Calculations on Pt₃Ir₂Co₅ [P3m1] with PET-OMat-S (machine-learned potential) yield a V/N of 13.4 Å³ per atom.
With GGA-PBEsol, we obtain for Cd2AlIn3O8 [R-3m] a V/N of 13.0 Å³ per atom.
Calculations on CdHg₂Zn₃Se₆ [Pmm2] with GW (G0W0@r²SCAN) yield a strong optical absorption onset E_onset at 10 μm⁻¹ of 2.553 eV, an optical reflectivity at a wavelength of 589 nm of 22.83 %, a refractive index n (λ = 589 nm) of 2.797, an optical constant k at λ = 589 nm of 0.284, a refractive index n (λ = 193 nm) of 2.186 and an optical constant k at λ = 193 nm of 2.112.
Calculations on Zr₂FeZn₃ [P6₃/mmc] with r2SCAN meta-GGA yield a density of electronic states g(E) within roughly 0.4 eV on either side of the Fermi level of 0.667 states/eV per atom and a spin polarization P close to the Fermi level of -18.93 %.
With r2SCAN meta-GGA, we obtain for FeCo₂B [Pnma] (+2.4% (010) biaxial strain, out-of-plane dimension fixed) an average nearest-neighbor distance of 2.086 angstrom, a minimum first-shell distance around Fe of 2.180 angstrom and a maximum distance from Fe to its first-shell neighbors of 2.197 angstrom.
With optB88-vdW, we obtain for Mo₂WSnS₈ [Amm2] (remark: doubtful: it includes the strain energy of another functional's geometry) a formation energy per atom of -0.63 eV atom⁻¹.
With GGA-PBEsol, we obtain for Hf₅MoCo₄ [P4/mmm] a V/N of 15.6 Å³ per atom.
Calculations on Sr₂NiPt₃Si₄ [P-4m2] with r²SCAN+rVV10 yield a V/N of 17.7 Å³ per atom.